Calculated properties

PBEsol gives Ba5As2OTe (P4/mmm) (on the lattice of Ba5Sb2OTe) a G_VRH of 18.68 GPa, an E_VRH of 45.86 GPa, an elastic stiffness constant C11 of 64.28 GPa, an elastic stiffness constant C12 of 11.92 GPa and an elastic stiffness constant C13 of 13.59 GPa.
SevenNet-l3i5 (machine-learned potential) gives MgNdNi2P2 (P-3m1) a G_VRH of 50.51 GPa, an E_VRH of 134.3 GPa, an elastic stiffness constant C11 of 230.9 GPa, an elastic stiffness constant C12 of 105.7 GPa, an elastic stiffness constant C13 of 101.1 GPa and an elastic stiffness constant C33 of 144.7 GPa.
MACE-MPA-0 (machine-learned potential) predicts that Ag7Co (I4/mmm) has a G_VRH of 30.43 GPa, an E_VRH of 82.03 GPa, a ν_VRH of 0.348, a longitudinal wave speed cL in a polycrystal of 3.654 km s⁻¹, a speed of sound (shear waves, polycrystal) of 1.766 km s⁻¹ and a Debye temperature ΘD from the average sound velocity of 228.4 K.
PET-MAD-S 1.6 (machine-learned potential) predicts that AuZn8 (I4/mmm) has a G_VRH of 13.53 GPa, an E_VRH of 38.54 GPa, an elastic stiffness constant C11 of 104.1 GPa, an elastic stiffness constant C12 of 83.38 GPa, an elastic stiffness constant C13 of 68.73 GPa and an elastic stiffness constant C33 of 116.5 GPa.
SevenNet-l3i5 (machine-learned potential) predicts that P4Te3 (R-3m) (remark: doubtful: it relaxed to a cell whose proportions differ from the given one's by over 8%) has a G_VRH of 8.13 GPa, an E_VRH of 22.26 GPa, an elastic stiffness constant C11 of 50.34 GPa, an elastic stiffness constant C12 of 37.09 GPa, an elastic stiffness constant C13 of 16.08 GPa and an elastic stiffness constant C33 of 32.86 GPa.
MACE-MPA-0 (machine-learned potential) predicts that Al4AuNiSr2 (Amm2) has a G_VRH of 34.27 GPa, an E_VRH of 85.54 GPa, a ν_VRH of 0.248, a longitudinal wave speed cL in a polycrystal of 4.487 km s⁻¹, a speed of sound (shear waves, polycrystal) of 2.597 km s⁻¹ and a Debye temperature ΘD from the average sound velocity of 306.2 K.
GFN1-xTB (tight binding) predicts that ordered Si0.5Sn0.5 (P6_3mc) has a G_VRH of 22.47 GPa, an E_VRH of 60.31 GPa, an elastic stiffness constant C11 of 92.54 GPa, an elastic stiffness constant C12 of 51.46 GPa, an elastic stiffness constant C13 of 40.68 GPa and an elastic stiffness constant C33 of 122.4 GPa.
r2SCAN gives PbRuO3 (P21/m) a G_VRH of 38.37 GPa, an E_VRH of 100.2 GPa, a ν_VRH of 0.306, a longitudinal wave speed cL in a polycrystal of 3.932 km s⁻¹ and a speed of sound (shear waves, polycrystal) of 2.078 km s⁻¹.